First-principles data

formula	symmetry	theory	remark	calculated energy band gap [eV]	observed
beta-thallium(I) tellurite	-	r2SCAN+rVV10	-	2.15	-
cobalt arsenide sulfide	No. 31	r2SCAN	-	0.09	CoAsS (cobaltite, Pca21): band gap = 0.6 eV (298 K)
tin(II) tungstate	No. 52	r2SCAN+rVV10	-	1.37	band gap = 1.7 eV (α, orthorhombic)
LaThN2Br	No. 156	HSE06	-	2.52	-
KGeAs	P63mc	DD-r2SCANH with spin-orbit coupling	-	0.97	-
thorium cobalt hydride (ThCoH5)	No. 155	r2SCAN	-	0.32	-
barium magnesium molybdenum nitride (Ba2MgMoN4)	No. 4	HSE06	-	3.63	-
titanium tin fluoride (TiSn6F16)	No. 15	HSE06	-	3.54	-
BaCuScSeS2	No. 63	HSE06	-	1.61	-
La3SbO7	Cmcm	DD-r2SCANH with spin-orbit coupling	-	5.64	-
full-Heusler Co2FeAl	-	r2SCAN	-	0.00	-
molybdenum osmium carbide (Mo2Os7C)	No. 187	r2SCAN	-	0.00	-
ThZnPN	P4/nmm	DD-r2SCANH with spin-orbit coupling	-	1.05	-
BiInSe2S	R3m	HSE06	-	1.63	-
Sn3Se2Br2	C2/m	HSE06	-	0.98	-
lithium thallium oxide (LiTlO)	No. 59	HSE06	-	1.36	-
tantalum iridium zinc antimonide (Ta2Ir3ZnSb3)	No. 44	HSE06	-	0.68	-
Bi2HgSe2Cl4	No. 14	HSE06	-	2.99	-
holmium lutetium niobium carbide (HoLuNb2C4)	No. 74	r2SCAN	4f levels left out	0.00	-
ZnAl2SiP4	No. 26	HSE06 with spin-orbit coupling	-	2.30	-
lanthanum gallium oxide (La3GaO)	No. 221	PBEsol	-	0.00	-
ordered SnSe0.5S0.5	No. 31	rev-vdW-DF2	-	0.60	-
wurtzite-stannite Cu2MgSiS4	-	HSE06	-	3.07	band gap = 3.2 eV (orthorhombic)
NbNS	No. 59	HSE06	-	1.06	-
zinc beryllium selenide (ZnBe4Se5)	No. 160	HSE06	-	3.05	-
rubidium telluride (Rb2Te2)	No. 71	G0W0 with spin-orbit coupling	-	2.43	-
Ti2MoAl intermetallic	No. 225	PBEsol	-	0.00	-
calcium metavanadate	No. 12	HSE06	-	4.44	-
potassium gold telluride (KAuTe2)	No. 127	r2SCAN+rVV10	-	0.79	-
ordered Ba0.25Sr0.25Ca0.5Te	No. 194	HSE06	-	2.16	-
potassium strontium arsenide (KSrAs)	No. 194	HSE06	-	1.15	-
technetium(VII) fluoride	No. 41	HSE06	-	3.30	-